Within HISS, near-interface H interstitial in the o-Hf0.5Zr0.5O2(100)/a-SiO2 stack (1.8 Å into the amorphous SiO2 from interface 1, bonded to 1 O at charge +1, bonded to 1 Si at charge -1, Fermi level at the VBM of orthorhombic Hf0.5Zr0.5O2, against H2 molecules) (remark: one site in one model; not checked against measurements) is found to have a formation energy (charge +1) of -4.04 eV and a formation energy (charge -1) of 4.67 eV.